Relaxed structures from a DFT study of the aqueous cleavage of the Si-P bond of Si(OH)3-PH2 (a cluster model of phosphorus-doped silicon) by HF; 3 further explicit waters

They can include metastable forms and fragments. Learned potentials proposed many of the starting structures.

The reactants' complex (1 F, 12 H, 6 O, 1 P and 1 Si atoms, singlet), relaxed in B3LYP-D4 in a continuum of water:
21
pbc="F F F"
O 0.276 0.806 1.292
Si -0.383 -0.71 1.379
O -1.735 -0.618 0.422
O 0.719 -1.761 0.827
P -0.972 -1.378 3.441
F 1.298 -1.961 -1.668
O -1.645 0.583 -2.077
O 2.09 1.638 -0.628
O 0.93 0.205 -2.508
H -0.239 1.557 1.625
H -2.334 -1.381 0.389
H 0.946 -1.837 -0.147
H 0.294 -1.078 4.014
H -1.562 -0.131 3.786
H 1.114 -0.869 -2.119
H -1.892 1.517 -1.993
H -1.748 0.205 -1.173
H 2.021 2.601 -0.725
H 1.479 1.407 0.11
H -0.054 0.39 -2.391
H 1.398 0.814 -1.857

The products' complex (1 F, 12 H, 6 O, 1 P and 1 Si atoms, singlet), relaxed in B3LYP-D4 in a continuum of water:
21
pbc="F F F"
O 0.034 1.858 0.39
Si -1.353 1.21 0.92
O -2.532 1.36 -0.177
O -1.197 -0.316 1.449
P 1.119 -1.41 -1.734
F -1.892 2.091 2.166
O 1.291 -1.366 1.627
O 2.271 1.212 1.704
O -2.3 0.027 -2.491
H 0.881 1.676 0.886
H -2.451 0.858 -1.033
H -0.302 -0.721 1.578
H 0.815 -0.107 -2.202
H 2.021 -1.731 -2.781
H 2.303 1.576 2.603
H 1.426 -1.625 0.691
H 1.488 -2.156 2.156
H -0.008 -2.036 -2.324
H 2.064 0.256 1.819
H -2.219 -0.928 -2.336
H -1.459 0.271 -2.911

An intermediate (1 F, 12 H, 6 O, 1 P and 1 Si atoms, singlet), relaxed in B3LYP-D4 in a continuum of water:
21
pbc="F F F"
O 2.282 -0.058 -0.507
Si 0.681 0.15 -0.531
O -0.197 -0.803 0.402
O 0.187 0.304 -2.057
P 0.357 2.264 0.38
F 0.699 -1.825 2.332
O 3.15 -1.114 1.753
O -2.414 0.307 -2.469
O -2.899 -0.957 -0.096
H 2.696 -0.421 0.337
H -0.799 0.311 -2.265
H 0.208 -1.295 1.33
H -0.989 2.659 0.388
H 0.774 2.358 1.717
H 3.462 -0.456 2.393
H -2.718 -0.192 -1.667
H -1.944 -0.979 0.153
H -2.68 -0.237 -3.227
H 1.037 3.292 -0.29
H 2.267 -1.421 2.097
H -3.162 -1.887 -0.172

The reactants' complex (1 F, 12 H, 6 O, 1 P and 1 Si atoms, singlet), relaxed in B3LYP-D4 in a continuum of water:
21
pbc="F F F"
O 1.833 -0.499 0.29
Si 0.655 -1.428 -0.347
O 0.086 -0.89 -1.78
O -0.57 -1.406 0.79
P 1.513 -3.469 -0.722
F -0.922 2.542 0.567
O -1.176 0.809 2.165
O 1.737 2.149 -0.068
O -1.46 1.298 -1.841
H 1.81 0.489 0.151
H -0.506 -0.086 -1.802
H -1.369 -1.927 0.609
H 0.243 -4.104 -0.81
H 1.695 -3.762 0.657
H -1.032 1.775 1.305
H -0.541 0.911 2.893
H -0.939 -0.045 1.706
H 0.805 2.399 0.108
H 1.889 2.383 -0.997
H -1.343 1.78 -0.995
H -2.405 1.082 -1.878

An intermediate (1 F, 12 H, 6 O, 1 P and 1 Si atoms, singlet), relaxed in B3LYP-D4 in a continuum of water:
21
pbc="F F F"
O 1.558 0.147 0.832
Si 0.055 0.889 1.062
O -0.056 1.06 -0.712
O -1.312 -0.112 1.091
P -0.04 3.145 1.391
F 0.238 0.709 2.792
O 0.067 -0.976 -2.132
O 2.31 -1.658 -1.055
O -1.732 -2.136 -0.688
H 1.978 -0.099 1.669
H -0.81 1.594 -1.002
H -1.557 -0.389 1.987
H -0.952 3.489 0.359
H -1.004 3.15 2.431
H -0.651 -1.546 -1.685
H 0.967 -1.358 -1.843
H 0.012 -0.066 -1.573
H 3.1 -1.35 -1.526
H 2.141 -0.983 -0.347
H -2.634 -2.096 -1.042
H -1.679 -1.415 -0.008
